DFT results

RuBaO$_4$ (P2$_1$/c) was studied in r2SCAN meta-GGA, where its volume equals 17.2 Å³/atom.
Within r2SCAN+rVV10, Te$_8$S (C2) is found to have a bulk modulus K of 22 GPa.